DFT results

With r2SCAN+rVV10, we obtain for orthorhombic Ta$_{3}$N$_{5}$(001) grown on GaSe(0001) [P6$_{3}$/mmc] an interface separation energy of 0.370 J/m^2, a shortest interatomic distance across the interface of 3.06 Å and a potential step due to the interface dipole of 0.912 eV.

With r2SCAN+rVV10 with HSE06 band edges, we obtain for the cubic Al(110)/rhombohedral KNdTe$_{2}$(10$\bar{1}$4) interface (remark: this method failed a lab check: a barrier's change between two metals on one substrate; 4f levels left out) a Schottky barrier Φ$_{n}$ of 0.534 eV and a Schottky barrier Φ$_{p}$ of 1.06 eV.

Calculations on Pm-3m ScPd3(100) on I-42d CuBS2(110) with r2SCAN+rVV10 with HSE06 band edges (remark: this method failed a lab check: a barrier's change between two metals on one substrate) yield a Schottky barrier Φ$_{n}$ of 1.42 eV and a Schottky barrier Φ$_{p}$ of 1.32 eV.

With r2SCAN+rVV10, we obtain for cubic ZnGa$_{2}$O$_{4}$(110) grown on cubic ZnTe(110) an interface separation energy of 0.913 J/m^2, a shortest interatomic distance across the interface of 1.97 Å and a potential step due to the interface dipole of 0.0711 eV.

Calculations on monoclinic NdS$_{2}$(010) grown on cubic Ge(100), fit 2 with r2SCAN+rVV10 yield an interface separation energy of 1.11 J/m^2, a shortest interatomic distance across the interface of 2.21 Å and a potential step due to the interface dipole of -0.778 eV.

Calculations on tetragonal SrWO$_{4}$(001) grown on orthorhombic Sb$_{2}$Se$_{3}$(100) with r2SCAN+rVV10 yield an interface separation energy of 0.270 J/m^2, a shortest interatomic distance across the interface of 2.83 Å and a potential step due to the interface dipole of 0.179 eV.

Calculations on orthorhombic SrSnO$_{3}$(010) grown on orthorhombic CaSnO$_{3}$(010) with r2SCAN+rVV10 yield an interface separation energy of 3.08 J/m^2, a shortest interatomic distance across the interface of 2.06 Å and a potential step due to the interface dipole of 1.26 eV.

Calculations on hexagonal MoP(10$\bar{1}$1) grown on rhombohedral Al$_{2}$O$_{3}$(0001) with r2SCAN+rVV10 yield a shortest interatomic distance across the interface of 2.40 Å and a potential step due to the interface dipole of 0.440 eV.

With r2SCAN+rVV10 with HSE06 band edges, we obtain for the Ag(001)/BaO-terminated BaZrO$_{3}$(001) (cubic perovskite type) interface a Schottky barrier Φ$_{n}$ of 2.12 eV.

With r2SCAN+rVV10 with HSE06 band edges, we obtain for the cubic YPd$_{3}$(100)/cubic ScF$_{3}$(100) interface (remark: this method failed a lab check: a barrier's change between two metals on one substrate) a Schottky barrier Φ$_{n}$ of 1.32 eV and a Schottky barrier Φ$_{p}$ of 7.48 eV.

With r2SCAN+rVV10, we obtain for cubic Pb(100) grown on tetragonal TaAs(001) a shortest interatomic distance across the interface of 3.16 Å and a contact potential difference Φ(film) − Φ(substrate) of -0.459 eV.

With r2SCAN+rVV10, we obtain for cubic PrH$_{2}$(111) grown on rhombohedral SnSb$_{2}$Te$_{4}$(0001) a shortest interatomic distance across the interface of 2.95 Å and a potential step due to the interface dipole of -1.30 eV.